DFT results

formula, space group, system, observed, functional, result
Rh3PS4, Cc, -, -, HSE06, calculated smallest valence-to-conduction band separation at the same k-point 1.46 eV
chromium monoboride (CrB), Cmcm, NM calculation, "CrB (orthorhombic (ξ), Cmcm): density 6.05 g/cm³ (pycnometry)", r2SCAN, density 6.35 g/cm³; E_coh 5.25 eV atom⁻¹; DOS(EF) 0.61 per eV per atom
TcCl2F2, P-421m, -, -, r2SCAN, density 3.64 g/cm³; signed distance to the hull of all other phases (positive above) 24 meV/atom; E_coh 3.78 eV atom⁻¹
CeMgCoIn4 intermetallic, P4/mmm, -, -, r2SCAN, volume per atom 23 Å³/atom
MoFeAl4 intermetallic, P6422, -, -, r2SCAN, ΔEf -0.2 eV atom⁻¹
lithium calcium lanthanum fluoride LiCaLaF6, P3, -, -, r2SCAN, density 4.47 g/cm³; signed distance to the hull of all other phases (positive above) 51 meV/atom; E_coh 5.50 eV atom⁻¹
beryllium aluminum sulfide Be2Al2S5, C2/c, -, -, HSE06, calculated smallest valence-to-conduction band separation at the same k-point 3.50 eV
lanthanum zinc silicide La2ZnSi3, P6/mmm, -, -, r2SCAN, volume per atom 22 Å³/atom
silver iodate (AgIO3), Pnma, -, AgIO3 (Pca21): band gap 3.4 eV (approximate value), HSE06, calculated bandgap 4.2 eV
Li3Nb3Se2S4, P-62m, -, -, HSEsol, calculated smallest valence-to-conduction band separation at the same k-point 1.76 eV; density 4.92 g/cm³; signed distance to the hull of all other phases (positive above) 91 meV/atom
silicon dioxide (SiO2), Cc, -, SiO2 (phase not stated): bulk modulus 38 GPa (silica), r2SCAN, bulk modulus B 21 GPa
Ca2Cu2In, P4/mbm, -, -, r2SCAN, ΔEf -0.2 eV atom⁻¹
potassium thallium chloride KTlCl2, Fd-3m, -, -, HSE06, calculated smallest valence-to-conduction band separation at the same k-point 5.01 eV
nickel trifluoride (NiF3), R-3, -, -, r2SCAN+U, frozen-geometry energy gain of ferromagnetic over antiparallel order 10.8 meV per magnetic atom; change in the magnetic energy difference (antiparallel minus parallel) per 1% volume increase 0.41 meV per magnetic atom; excess volume ΔV/V of the FM configuration over the antiparallel configuration 0.14 %; ferromagnetic moment size normalised to that in the antiparallel configuration 1.06; magnitude of the shift in the ferromagnetic stabilization energy relative to antiparallel order for a 1% larger cell volume 0.41 meV per magnetic atom; magnitude of the volume change needed to make the two magnetic orders degenerate 24.9 %
K2MgF4, I4/mmm, -, -, PBE0, calculated bandgap 9.5 eV
NiMnCl6, R-3, -, -, r2SCAN+rVV10, density 3.45 g/cm³; signed distance to the hull of all other phases (positive above) 69 meV/atom; E_coh 3.12 eV atom⁻¹